DFT results

When a germanium-for-aluminum substitution in AlPd3 (I4/mcm) (1 in 8) is calculated with TM, the density of states within about 0.4 eV of the Fermi level is 0.565 states/eV per atom.
We ran PBEsol on a cadmium-for-bismuth substitution in BiCGeSc4 (P21/m) (1 in 4) and found that its density of states within about 0.4 eV of the Fermi level is 0.525 states/eV per atom.
We ran LDA on I2PdSe (P21/m) and found that its density of states within about 0.4 eV of the Fermi level is 0.322 states/eV per atom.
When ZrPdAl5 (P4/mmm) is calculated with HSEsol, the density of states within about 0.4 eV of the Fermi level is 0.315 states/eV per atom.